AgRuW2 (space group P4/mmm, No. 123) by GGA-PBEsol -> calculated bandgap energy 0.00 eV
NiCoWMo (space group P4/mmm, No. 123), (2+2) SL by PBEsol+DMFT -> largest persistent d-electron local moment in the paramagnet 0.491 Bohr magnetons, largest instantaneous d-shell magnetic moment 1.754 Bohr magnetons, ratio of the quasiparticle effective mass to the band mass 1.532
NiCoMo2 (space group Pmm2, No. 25) by r2SCAN+rVV10 -> mean atomic volume 12.6 A^3/atom
SnPbTeSe (space group Pc, No. 7), (2+2) SL by r²SCAN -> mean atomic volume 32.6 A^3/atom
CoLa2Ba (space group R3m, No. 160) by MACE-MPA-0 (machine-learned potential) -> E_f -0.06 eV per atom
CoPt3Fe2 (space group P4/mmm, No. 123) by HSE -> density of states within about 0.4 eV of the Fermi energy 0.431 states/eV per atom, spin polarization near the Fermi level -49.49 %, largest on-site spin moment 3.490 Bohr magnetons
SrCu2O2 (space group I41/amd) by r²SCAN -> CBM effective mass 0.33 m_e
Co2AsTe2, freestanding sheet by HSE06+D3(BJ) -> density of states within about 0.2 eV of the Fermi energy 0.159 states/eV per atom
Cu4AuAg (space group C2/m, No. 12), (2+2) SL by r²SCAN -> mass per unit volume 11.43 g/cm³, mean nearest-neighbour distance 2.605 angstrom, unit-cell parameter a 11.57 angstrom, unit-cell parameter b 3.678 angstrom, unit cell dimension c 7.632 angstrom, ∠(a, c) of the conventional cell 90.02 deg
Hf3Zr3PtPd (space group R3), 1 + 1 superlattice by HSE -> density of states within about 0.4 eV of the Fermi energy 0.800 states/eV per atom
MgCaSbI, freestanding sheet by r²SCAN (remark: doubtful: it includes the strain energy of another functional's geometry) -> E_f -1.30 eV per atom
SnAu3 (space group Imm2, No. 44) by PET-MAD-S 1.6 (machine-learned potential) -> E_f 0.02 eV per atom
BaSrAu2Si2 (space group P-6m2), 1 + 1 superlattice by SevenNet-l3i5 (machine-learned potential) -> G_VRH 19.91 GPa, isotropic Young's modulus in the Voigt–Reuss–Hill (VRH) scheme 53.62 GPa, c11 98.90 GPa, c12 60.73 GPa, c13 41.76 GPa, c33 63.55 GPa
Ba2ScBiN6 (space group P4/mmm), 1 + 1 superlattice by PET-MAD-S 1.6 (machine-learned potential) -> bulk modulus K 111 GPa
Cu2La2Ba2Se3S3 (space group P-1, No. 2), (2+2) SL by HSE -> calculated bandgap energy 1.76 eV
Pb3Ir2 (space group P-3m1, No. 164) by AM05 -> calculated bandgap energy 0.00 eV
Cu3FeSe2S2 (space group Cmm2), 1 + 1 superlattice by HSE -> density of states within about 0.4 eV of the Fermi energy 0.334 states/eV per atom, spin polarization near the Fermi level 84.51 %, largest on-site spin moment 3.469 Bohr magnetons
BaSrMg2Co2Ga4 (space group P4/mmm), 1 + 1 superlattice by GGA-PBEsol -> c33 149.6 GPa, c44 20.86 GPa, ν (Hill average) 0.250, longitudinal wave velocity of the polycrystalline aggregate 4.657 km s⁻¹, S-wave velocity of the polycrystalline material 2.690 km s⁻¹, Debye temperature ΘD from the average sound velocity 324.0 K
SiS2, freestanding sheet by r2SCAN+D4 -> E_vac − E_CBM 4.94 eV
NaTaO3 (space group R3c) by QSGW -> calculated bandgap energy 5.45 eV [experimental value: NaTaO3 (perovskite): band gap 4.0 eV (undoped photocatalyst)]
NbCuNi (space group Pma2), 2 + 2 superlattice by HSE (remark: doubtful: it includes the strain energy of another functional's geometry) -> E_f 0.12 eV per atom
Nb10CuAg (space group Cmmm), 1 + 1 superlattice by GGA-PBEsol -> density of states within about 0.4 eV of the Fermi energy 0.975 states/eV per atom
CaPtSi (space group P4/nmm) by SG4 -> calculated bandgap energy 0.00 eV
NbMnNi2 (space group I4/mmm) by r²SCAN -> mean atomic volume 12.8 A^3/atom
Ni4Co4N (space group I4/mmm, No. 139), (1+1) SL by GGA-PBEsol -> magnetization M 0.82 μB per atom
NiPt2Hf3 (space group P2_1/m, No. 11) by r2SCAN+rVV10 -> density of states within about 0.4 eV of the Fermi energy 0.630 states/eV per atom
Pd4TeS (space group P-6m2, No. 187), (1+1) SL by LDA -> calculated bandgap energy 0.00 eV
Ti2CO (space group P4/mmm) by rMS-RPBEl -> density of states within about 0.4 eV of the Fermi energy 0.453 states/eV per atom
WMoSiGe3 (space group Cm, No. 8), (2+2) SL by r²SCAN -> density of states within about 0.4 eV of the Fermi energy 0.173 states/eV per atom, G_VRH 166.0 GPa, isotropic Young's modulus in the Voigt–Reuss–Hill (VRH) scheme 387.0 GPa, ν (Hill average) 0.166, longitudinal wave velocity of the polycrystalline aggregate 6.454 km s⁻¹, S-wave velocity of the polycrystalline material 4.086 km s⁻¹
CoFeRu4Sc6 (space group P4/mmm, No. 123), (2+2) SL by r²SCAN (remark: doubtful: it includes the strain energy of another functional's geometry) -> E_f -0.42 eV per atom
NbInO4 (space group P2_12_12, No. 18) by HSE -> E_f -2.24 eV per atom
CuCo2 (space group I4/mmm, No. 139) by GGA-PBEsol -> E_f 0.12 eV per atom